monoclinic Ba5CrN5 [C2/m]
functional: r²SCAN+rVV10 and r²SCAN
orientationally averaged clamped-ion permittivity: 11.27

Ge7Si9 [P1], electrons
functional: HSE06 with spin–orbit coupling
S at carrier concentration 1e+18 cm⁻³ and T = 900 K: -596 uV/K
S at carrier concentration 1e+19 cm⁻³ and T = 900 K: -453 uV/K
S at carrier concentration 1e+20 cm⁻³ and T = 900 K: -260 uV/K
S at carrier concentration 1e+21 cm⁻³ and T = 900 K: -104 uV/K